PBE0-D3(BJ)//ωB97X-D3(BJ) predicts that gaseous Ni(MeCp)(OH) (name: hydroxo(methylcyclopentadienyl)nickel) (remark: not checked against measurements) has a vertical ionization energy of 8.02 eV and an adiabatic IE of 7.74 eV.

ωB97M-V//ωB97X-D3(BJ) predicts that gaseous AuCl3 (name: gold trichloride) (remark: not checked against measurements) has a vertical ionization energy of 11.02 eV, an adiabatic IE with rearrangement upon ionization of 9.90 eV, an EA_vert of 4.22 eV, an electron affinity (adiabatic) of 4.61 eV and an E(neutral) − E(anion) at the anion's equilibrium geometry of 4.92 eV.

B2GP-PLYP-D3(BJ)//ωB97X-D3(BJ) gives gaseous MgF2 (name: magnesium difluoride) a vertical ionization energy of 13.55 eV.

PBE0-D3(BJ)//ωB97X-D3(BJ) gives gaseous AlHBr2 (name: dibromohydridoaluminium) a vertical ionization energy of 10.56 eV and an adiabatic IE of 10.16 eV.

r2SCAN-D4//ωB97X-D3(BJ) predicts that gaseous SbFBr2 (name: dibromofluoroantimony) (remark: not checked against measurements) has a vertical ionization energy of 10.14 eV, an adiabatic IE of 9.95 eV, an EA_vert of 0.58 eV, an electron affinity (adiabatic) of 1.95 eV and an E(neutral) − E(anion) at the anion's equilibrium geometry of 3.42 eV.

B2GP-PLYP-D3(BJ)//ωB97X-D3(BJ) gives gaseous MgCl(OSiMe3) (name: chloro(trimethylsiloxo)magnesium) (remark: not checked against measurements) a vertical ionization energy of 9.82 eV, an adiabatic IE of 8.93 eV, an EA_vert of 0.32 eV, an electron affinity (adiabatic) of 0.87 eV and an E(neutral) − E(anion) at the anion's equilibrium geometry of 1.80 eV.

CCSD(T)//ωB97X-D3(BJ) predicts that gaseous triazole (name: 1,2,4-triazole) has a vertical ionization energy of 10.42 eV and an adiabatic IE of 9.94 eV.

B2GP-PLYP-D3(BJ)//ωB97X-D3(BJ) gives gaseous SnClBr3 (name: tribromochlorotin) (remark: not checked against measurements) a vertical ionization energy of 11.07 eV, an adiabatic IE of 10.35 eV, an EA_vert of 1.58 eV, an electron affinity (adiabatic) of 2.59 eV and an E(neutral) − E(anion) at the anion's equilibrium geometry of 3.52 eV.

CCSD(T)//ωB97X-D3(BJ) gives gaseous SnF2Br (name: bromodifluorotin) (remark: not checked against measurements) a vertical ionization energy of 10.18 eV, an adiabatic IE of 9.25 eV, an EA_vert of 3.47 eV, an electron affinity (adiabatic) of 4.13 eV and an E(neutral) − E(anion) at the anion's equilibrium geometry of 4.58 eV.

r2SCAN-D4//ωB97X-D3(BJ) gives gaseous Ir(dmae) (name: (2-dimethylaminoethoxo)iridium) (remark: not checked against measurements) a vertical ionization energy of 6.06 eV, an adiabatic IE of 5.95 eV and an EA_vert of 0.38 eV.

B2GP-PLYP-D3(BJ)//ωB97X-D3(BJ) predicts that gaseous SeO2Cl (name: chlorodioxoselenium) (remark: not checked against measurements) has a vertical ionization energy of 11.74 eV, an adiabatic IE with rearrangement upon ionization of 9.61 eV, an EA_vert of 3.94 eV and an E(neutral) − E(anion) at the anion's equilibrium geometry of 4.86 eV.

r2SCAN-D4//ωB97X-D3(BJ) gives gaseous AsHF2 (name: difluoroarsine) (remark: this method's mean absolute error is over its lab check's limit) a vertical ionization energy of 11.06 eV.

r2SCAN-D4//ωB97X-D3(BJ) predicts that gaseous GeHI2 (name: diiodogermyl radical) (remark: not checked against measurements) has a vertical ionization energy of 8.30 eV, an adiabatic IE of 7.67 eV and an electron affinity (adiabatic) of 3.10 eV.

r2SCAN-D4//ωB97X-D3(BJ) gives gaseous InH2(NEtMe) (name: (ethylmethylamido)dihydridoindium) (remark: not checked against measurements) a vertical ionization energy of 7.65 eV, an adiabatic IE of 7.09 eV, an electron affinity (adiabatic) of 0.59 eV and an E(neutral) − E(anion) at the anion's equilibrium geometry of 1.23 eV.

B2GP-PLYP-D3(BJ)//ωB97X-D3(BJ) predicts that gaseous GeMe3(tBu) (name: (tert-butyl)trimethylgermane) (remark: not checked against measurements) has a vertical ionization energy of 8.97 eV and an adiabatic IE of 8.00 eV.

PBE0-D3(BJ)//ωB97X-D3(BJ) gives gaseous MgI(OH) (name: hydroxoiodomagnesium) (remark: not checked against measurements) a vertical ionization energy of 9.56 eV, an adiabatic IE of 9.44 eV, an EA_vert of 0.34 eV, an electron affinity (adiabatic) of 0.94 eV and an E(neutral) − E(anion) at the anion's equilibrium geometry of 1.74 eV.

B2GP-PLYP-D3(BJ)//ωB97X-D3(BJ) gives gaseous InCl2(NH2) (name: amidodichloroindium) (remark: not checked against measurements) a vertical ionization energy of 10.20 eV, an adiabatic IE of 9.35 eV, an EA_vert of 0.57 eV, an electron affinity (adiabatic) of 1.75 eV and an E(neutral) − E(anion) at the anion's equilibrium geometry of 3.00 eV.

r2SCAN-D4//ωB97X-D3(BJ) predicts that gaseous Ga(tBu)2 (name: bis(tert-butyl)gallium) (remark: not checked against measurements) has a vertical ionization energy of 6.39 eV, an adiabatic IE of 5.59 eV, an EA_vert of 0.68 eV, an electron affinity (adiabatic) of 1.09 eV and an E(neutral) − E(anion) at the anion's equilibrium geometry of 1.35 eV.

B2GP-PLYP-D3(BJ)//ωB97X-D3(BJ) gives gaseous Ge(O)Me (name: methyloxogermanium) (remark: not checked against measurements) a vertical ionization energy of 9.36 eV, an adiabatic IE of 7.86 eV, an EA_vert of 1.84 eV, an electron affinity (adiabatic) of 2.10 eV and an E(neutral) − E(anion) at the anion's equilibrium geometry of 2.38 eV.

r2SCAN-D4//ωB97X-D3(BJ) predicts that gaseous TaF4(NH2) (name: amidotetrafluorotantalum) (remark: not checked against measurements) has a vertical ionization energy of 11.05 eV, an adiabatic IE of 9.82 eV, an EA_vert of 0.30 eV, an electron affinity (adiabatic) of 0.50 eV and an E(neutral) − E(anion) at the anion's equilibrium geometry of 1.15 eV.

r2SCAN-D4//ωB97X-D3(BJ) gives gaseous EtCHO (name: propanal) (remark: this method's mean absolute error is over its lab check's limit) a vertical ionization energy of 9.74 eV.

r2SCAN-D4//ωB97X-D3(BJ) gives gaseous InMe2Cl (name: chlorodimethylindium) (remark: not checked against measurements) a vertical ionization energy of 9.26 eV, an adiabatic IE of 8.69 eV, an electron affinity (adiabatic) of 0.92 eV and an E(neutral) − E(anion) at the anion's equilibrium geometry of 1.76 eV.

PBE0-D3(BJ)//ωB97X-D3(BJ) predicts that gaseous WMe5 (name: pentamethyltungsten) (remark: not checked against measurements) has a vertical ionization energy of 6.61 eV, an adiabatic IE of 6.45 eV, an EA_vert of 0.02 eV, an electron affinity (adiabatic) of 0.80 eV and an E(neutral) − E(anion) at the anion's equilibrium geometry of 1.58 eV.

CCSD(T)//ωB97X-D3(BJ) predicts that gaseous NMe2 (name: dimethylaminyl radical) (remark: not checked against measurements) has a vertical ionization energy of 9.65 eV, an EA_vert of 0.32 eV and an E(neutral) − E(anion) at the anion's equilibrium geometry of 0.58 eV.

r2SCAN-D4//ωB97X-D3(BJ) predicts that gaseous CuCl(CO) (name: carbonylchlorocopper) (remark: not checked against measurements) has a vertical ionization energy of 10.10 eV, an adiabatic IE of 10.06 eV, an EA_vert of 0.53 eV, an electron affinity (adiabatic) of 0.77 eV and an E(neutral) − E(anion) at the anion's equilibrium geometry of 1.20 eV.

ωB97M-V//ωB97X-D3(BJ) predicts that gaseous WF(NH2) (name: amidofluorotungsten) (remark: not checked against measurements; a ground state's spin is unsure) has a vertical ionization energy of 7.77 eV, an adiabatic IE of 7.62 eV, an EA_vert of 0.17 eV and an electron affinity (adiabatic) of 0.79 eV.

PBE0-D3(BJ)//ωB97X-D3(BJ) predicts that gaseous Nb(OMe) (name: methoxoniobium) (remark: not checked against measurements) has a vertical ionization energy of 6.61 eV, an adiabatic IE of 6.17 eV, an EA_vert of 0.46 eV, an electron affinity (adiabatic) of 0.50 eV and an E(neutral) − E(anion) at the anion's equilibrium geometry of 0.52 eV.

ωB97M-V//ωB97X-D3(BJ) predicts that gaseous VOF (name: fluorooxovanadium) (remark: not checked against measurements) has a vertical ionization energy of 9.53 eV, an adiabatic IE of 8.87 eV, an EA_vert of 1.39 eV, an electron affinity (adiabatic) of 1.51 eV and an E(neutral) − E(anion) at the anion's equilibrium geometry of 1.61 eV.

CCSD(T)//ωB97X-D3(BJ) gives gaseous AuMe(C2H4) (name: (ethylene)(methyl)gold) (remark: not checked against measurements) a vertical ionization energy of 8.91 eV, an adiabatic IE of 8.67 eV, an electron affinity (adiabatic) of 0.12 eV and an E(neutral) − E(anion) at the anion's equilibrium geometry of 1.23 eV.

PBE0-D3(BJ)//ωB97X-D3(BJ) predicts that gaseous Mo(NtBu)2H (name: bis(tert-butylimido)hydridomolybdenum) (remark: not checked against measurements) has a vertical ionization energy of 6.96 eV and an adiabatic IE of 6.49 eV.

PBE0-D3(BJ)//ωB97X-D3(BJ) gives gaseous GeH3(iBu) (name: isobutylgermane) (remark: not checked against measurements) a vertical ionization energy of 10.07 eV and an adiabatic IE of 9.09 eV.

r2SCAN-D4//ωB97X-D3(BJ) gives gaseous nacnac (name: the neutral radical of the N,N'-dimethyl-2,4-pentanediiminato ligand) (remark: not checked against measurements) a vertical ionization energy of 7.68 eV, an adiabatic IE with rearrangement upon ionization of 4.55 eV, an EA_vert of 1.27 eV and an E(neutral) − E(anion) at the anion's equilibrium geometry of 1.81 eV.